HSE run on orthorhombic La2TiO5, carriers: electrons (remark: or more) finished: HSE06 electron effective mass along the heaviest direction = 50 m₀
HSE run on Cu2ZnSiSe2S2 (space group C2) finished: HSE06 electron effective mass along the heaviest direction = 0.24 m₀, smallest HSE06 direct gap between the first and second conduction bands near the band edge = 0.45 eV, assured conduction-band density of states effective mass at the HSE06 level = 0.21 m₀, HSE06 minimum same-k energy spacing from the lowest conduction band to the next near the conduction band minimum (up to 5 eV) = 0.45 eV
HSE run on Ruddlesden-Popper Ba2ZrS4 (remark: or more) finished: HSE06 electron effective mass along the heaviest direction = 50 m₀